Computed values

- NbHf2B4N (space group P6_3/mmc, hexagonal), temperature: 1600: PET-MAD mean αL (300–1600 K) from uMLIP molecular dynamics 8.5 10⁻⁶/K, difference between the highest and lowest axial thermal expansion coefficients over 300–1600 K from molecular dynamics with a universal machine-learning potential 3.1 10⁻⁶/K